crystal & symmetry & theory & remark & result \\
\hline
In2GaSb3 & I-4m2 & DFT (PBE) & doubtful & arithmetic mean of the Voigt and Reuss shear moduli 20.44 GPa; E_VRH 52.19 GPa; second-order elastic constant C11 68.05 GPa; second-order elastic constant C12 19.29 GPa; second-order elastic constant C13 29.00 GPa; second-order elastic constant C33 59.75 GPa \\
ScTiLa2O6 & P4/mmm, #123 & DFT (PBE) & - & density of states within about 0.2 eV of the Fermi energy 0.392 states/eV per atom \\